r2SCAN+rVV10 predicts that a neutral Zn interstitial in ZnCr2Te4 (space group Fd-3m) (28-atom cell, from the pure elements) (remark: doubtful: it includes the strain energy of another functional's geometry) has a defect formation enthalpy ΔHf of 1.11 eV.

MACE-MPA-0 (machine-learned potential) gives a neutral Ga antisite on the Cu site in Cu2Ga2SeTe3 (space group #5) (32-atom supercell, elemental reference states) a defect formation enthalpy ΔHf of 0.56 eV.

r2SCAN+D3(BJ) predicts that a neutral P antisite on the Al site in In2AlP3 (space group #20) (24-atom supercell, elemental reference states) (remark: doubtful: it includes the strain energy of another functional's geometry) has a defect formation enthalpy ΔHf of 3.52 eV.

r2SCAN+rVV10 gives a neutral O interstitial in IrMnO4 (space group I41md) (24-atom cell, from the pure elements) a defect formation enthalpy ΔHf of 3.01 eV.

vdW-DF3-opt2 predicts that a neutral S vacancy (site 5 of 7) in TaW3S7Te (space group #1) (24-atom supercell, elemental reference states) (remark: doubtful: it includes the strain energy of another functional's geometry) has a defect formation enthalpy ΔHf of 3.51 eV.

PET-OMat-S (machine-learned potential) predicts that a neutral As-on-Al antisite in Ga6AlBAs8 (space group Pm) (64-atom cell, from the pure elements) has a defect formation enthalpy ΔHf of 2.22 eV.

r2SCAN gives a neutral Si vacancy (site 1 of 6) in SnSi3C (space group #160) (40-atom supercell, elemental reference states) a defect formation enthalpy ΔHf of 1.66 eV.

PBEsol predicts that a neutral Pt vacancy (site 2 of 3) in Y2RhPt5 (space group #55) (32-atom supercell, elemental reference states) has a defect formation enthalpy ΔHf of 1.93 eV.